Crystal; Space group; System; Functional; Density of states N(E) averaged over approximately EF ± 0.4 eV [states/eV per atom]
Al3NiPt2; R3m; Ga incorporated on the Al sublattice (site 2 of 3), 8.33% Ga; r2SCAN; 0.474